First-principles data

According to optPBE-vdW, AuCaIr (space group Imma, orthorhombic) has a calculated E$_{g}$ of 0.00 eV.